{"formula": "SrPdZnGa", "sg": "R3m", "xc": "DFT-r2SCAN", "calculated bandgap energy [eV]": 0.00}
{"formula": "BaMg2S3", "sg": "Immm", "xc": "GW (G0W0 from r²SCAN)", "calculated bandgap energy [eV]": 3.79}
{"formula": "FePd9Cu2", "sg": "P4/mmm", "xc": "DFT-HSE06", "calculated bandgap energy [eV]": 0.00}
{"formula": "Ce2Pd3Si3", "sg": "Pmmn", "xc": "DFT-r2SCAN", "calculated bandgap energy [eV]": 0.00}
{"formula": "HfSnS4", "sg": "C2/m", "xc": "DFT-HSE06", "calculated bandgap energy [eV]": 0.91}
{"formula": "TiPd8Zn2", "sg": "Immm", "xc": "DFT-r2SCAN", "calculated bandgap energy [eV]": 0.00}
{"formula": "La3FeO6", "sg": "Cmc21", "xc": "r²SCAN+U", "calculated bandgap energy [eV]": 3.19}
{"formula": "BaZn", "sg": "Cmcm", "xc": "DFT-r2SCAN", "calculated bandgap energy [eV]": 0.00}